Computed values

[r2SCAN+rVV10] Sn2Pt2S3Se5 (space group Pm), sheet, 1 layer (remark: doubtful): electron affinity = 4.66 eV
[PW91] ZrTiO4, thin (100)-oriented layer, about 10 Å thick: electron affinity = 4.01 eV
[PBE] KF, (001) film, about 14 Å thick, with Ag for the outermost K: electron affinity = 4.47 eV
[LDA] 2H-WSSe (space group P63mc), two-dimensional (2D) nanosheet, 2 layers (remark: doubtful): electron affinity = 3.33 eV
[PBE] Cu3In2AlO6(100) surface (space group C2/m), 21.4 Å film: electron affinity = 5.48 eV
[PBE0@PBE] MgZnO2(11-20) surface (space group P3m1), 8.2 Å film: electron affinity = 3.06 eV
[PBE+D3(BJ)] PbCdTe2 (space group R3m), two-dimensional (2D) nanosheet, 3 layers (remark: doubtful): electron affinity = 4.16 eV
[HSE06@PBE] Ga4AlAs5(100) surface (space group Imm2), 8.1 Å film: electron affinity = 3.73 eV